| Formula | Space group | System | Theory | Remark | Isotropic ¹⁷⁷Hf hyperfine coupling a [MHz] | Axial ¹⁷⁷Hf hyperfine coupling b (A∥ = a + 2b) [MHz] |
|---|---|---|---|---|---|---|
| monoclinic HfO2 | P21/c | Si on Hf's site next to interstitial N, charge +2, spin 1/2, about C1 symmetry, nucleus: Hf with 7 O at 1.99 to 2.26 Å, 3.2 Å from the atom with the most spin | r2SCAN on HSE06 geometries | the isotropic part lacks core polarization | 5.92 | 0.91 |